Calculated properties

- ZrYN2 in R-3m, No. 166: r2SCAN formation energy per atom -1.97 eV/atom
- tin(IV) selenite in Pa-3, No. 205: r2SCAN formation energy per atom -1.14 eV/atom